Computed values

r2SCAN+U run on FePdIr2O6 (Cmmm) finished: largest local moment = 3.50 μB, μ_0M_s = 0.24 T, magnitude of the spin polarisation of the Fermi-level density of states = 72 %, lowest energy among non-FM spin configurations, referenced to FM = 119 meV per magnetic atom